First-principles data

Calculations on MgAgAs-type ScAuSn (share: 10) with HSE06 with 10% exact exchange yield an Eg (HSE06, α = 10%) of 0.21 eV.